Simulation summary

Compound  Case  Functional  Remark  Relative weight of the specified vibration in the band [%]
Q³ α-cristobalite SiO2(101) surface (4.9 SiOH nm⁻²)  band of the bend of OH bonded to Si (mixed with the motion of the slab's own bonds; Si-O stretch of OH bonded to Si; the 3rd highest in wavenumber of 3 such; one mode per cell) at the reacting site after the step Mo(CO)6 → Mo(CO)5* + CO, 1.6 nm² cell  r2SCAN+rVV10  the product may have lower forms; less sure, as it couples to atoms that were held  59